We ran DFT-PBEsol on AlCuSSe (Cc, #9) (at the lattice parameters of CuGaSSe) and found that its mean distance to the nearest neighbour is 2.316 Å and its mean distance from the Al site to its 4 nearest neighbours is 2.353 Å. We ran DFT-PBE on cubic Hf3N4 (I-43d) (+2% biaxial strain in the (111) plane, other dimensions held) and found that its mean distance to the nearest neighbour is 2.188 Å, its shortest distance from N to its first shell of neighbours is 2.185 Å and its longest distance from N to its first shell of neighbours is 2.703 Å.